[PBEsol on HSE06 geometries] Si (silicon), C_{Si}-Te_{Si}, charge +1, spin 1/2, about C3v symmetry, nucleus: Si with 4 Si at 2.35 to 2.36 Å, 3.35 Å from the atom with the most spin, mean of 3 alike (remark: sensitive to the k-mesh; the isotropic part lacks core polarization): isotropic ²⁹Si hyperfine parameter A_iso = -14.4 MHz, axial component b of the ²⁹Si hyperfine tensor (A∥ = a + 2b) = -3.28 MHz
[HSE06 hybrid DFT] Al7ScN8 (Cm), point defect Sr_{Al}, ordered compound, not a random alloy, Wyckoff site 2a, 4 × N at d_avg = 1.91 Å, Δμ_i = 0 for every element i (relative to the pure element) (remark: not checked against measurements): defect formation energy at mid-gap = 3.91 eV, energetically most favorable charge state, Fermi level halfway between VBM and CBM = -1 e, defect formation energy at the valence band maximum (q = 0) = 5.30 eV, defect formation energy at the valence band maximum (q = -1) = 6.59 eV
[HSE06-D3(BJ)//r2SCAN+rVV10 with a CCSD(T) cluster correction] F/NH-terminated β-Si3N4(0001) (6.0 F/nm², 6.0 NH/nm²), etch step (*N)2(*NH)SiF + H2O(g) → (*N)(*NH)SiF(OH) + *NH (H2O breaking the Si-N back bond (to *N)), lateral cell size: 1.50 nm² (remark: not checked against measurements): adsorption energy ΔE_ads of the unreacted species (more negative = more strongly bound) = -0.36 eV, energy of reaction (infinitely separated reactants to product) = 0.79 eV
[transition-state theory on r2SCAN+rVV10] non-crystalline GeSe2, one NH3 molecule, at one supercell's bottleneck, with a closest H–Se contact of 2.62 Å and its centre 2.15 Å from the nearest atom of the empty host (remark: not checked against measurements; a learned potential made the glass; may hold only below about 10^2 Pa; one of the path's saddles is unconfirmed, so the barrier may be too low; a lower path may be missing; uncertain by an order of magnitude or more; a real film may be far more permeable): base-10 logarithm of the gas permeability of that cell in mol/(m·s·Pa) at 25 °C in the dilute limit = -20.3
[binary-encounter-Bethe (BEB) theory on Hartree-Fock orbitals with an ωB97M-V threshold] gaseous RuH(hfac)(CO)2, name: dicarbonyl(hexafluoroacetylacetonato)hydridoruthenium (remark: not checked against measurements): electron-impact total ionization cross section (TICS) at 10 eV = 0.0681 Å², electron-impact total ionization cross section (TICS) at 12 eV = 0.342 Å², electron-impact total ionization cross section (TICS) at 15 eV = 1.40 Å², electron-impact total ionization cross section (TICS) at 20 eV = 4.09 Å², electron-impact total ionization cross section (TICS) at 30 eV = 11.4 Å², electron-impact total ionization cross section (TICS) at 50 eV = 19.6 Å²
[rev-vdW-DF2] Rh(acac)(CO)2* → Rh(acac)(CO)* + CO* step on rhodium (211) bearing 7.9 O per nm², 1.78 nm² cell, acac: acetylacetonate (remark: this method missed its lab check on clean surfaces' barriers; the surface itself rearranges): activation energy from the adsorbed reactant = 0.87 eV
[r2SCAN+rVV10] t-phase Hf0.5Zr0.5O2 (space group P42/nmc) with 3.12 cation% Mg and 6.25 cation% Ta, relaxed lattice parameters and positions (zero stress), one Zr15Hf14Ta2MgO64 SQS, no configurational averaging (remark: this method missed its lab check; the tetragonal cell is distorted, and is tetragonal only on average; functionals disagree widely; the atoms moved further after the cell was relaxed, which leaves some stress): direction-averaged clamped-strain static permittivity = 45.6, smallest principal component of the clamped static dielectric tensor = 18.9, intermediate principal value of the clamped static dielectric tensor = 47.8, highest principal component of the static clamped-strain permittivity = 70.1
[HISS] hydrogen interstitial in a-In2O3 (remark: a learned potential made the glass; the activation energy is too high, to judge by measurements): standard deviation over samples of the long-range migration barrier from the deepest site, charge +1 = 0.16 eV